DFT results

Hg2PBrCl (space group C2/m)
functional: r2SCAN
density: 7.26 g/cm3
formation energy ΔEcp relative to the most competing phases: 5 meV/atom
cohesive energy (E_coh): 1.89 eV per atom

Cu3VSe4 (space group P-43m)
functional: DD-r²SCANH with spin-orbit coupling
calculated Eg: 1.73 eV

lithium manganese oxide (space group R3m)
functional: PBE
density: 4.31 g/cm3
cohesive energy (E_coh): 4.94 eV per atom
experiment: LiMn2O4 (spinel, Fd-3m): density 4.2 g/cm³ (theoretical (X-ray) density)

Zr2ScCuS6 (space group P-31m)
functional: r2SCAN
cell volume per atom: 20.4 Å^3/atom

Hf2PdTe2 (space group I4/mmm)
functional: r²SCAN+rVV10
calculated Eg: 0.00 eV

2H-silicon
functional: r2SCAN
bulk elastic modulus: 97 GPa
experiment: Si (diamond, Fd-3m): bulk modulus 99 GPa

AlSbO3 (space group R-3)
functional: r²SCAN+rVV10
bulk elastic modulus: 49 GPa

SrCu2ZnO4 (space group P4/mmm)
functional: HSE06
calculated direct band gap: 2.87 eV
density: 5.24 g/cm3

ThTiB4 (space group Cmmm)
functional: PBE
total magnetic moment per atom: 0.00 μB per atom

Ba2Cr(BO3)2 (space group C2/m)
functional: r2SCAN
total magnetic moment per atom: 0.00 μB per atom

sodium hydroxide (space group Cm)
functional: r²SCAN+rVV10
total magnetic moment per atom: 0.00 μB per atom

NaAlP2S6 (space group Fdd2)
functional: r2SCAN
total magnetic moment per atom: 0.00 μB per atom

BaZnPF (space group P4/nmm)
functional: PBEsol
thermal pressure coefficient at 300 K (PBEsol): 2.87 MPa/K

TiAlCsO4 (space group F-43m)
functional: HSE06
calculated Eg: 6.04 eV

Ge2SiO6 (space group C2)
functional: HSE06
calculated Eg: 6.11 eV

Cs3CuF5 (space group C2/c)
functional: r2SCAN
ΔEf: -2.52 eV per atom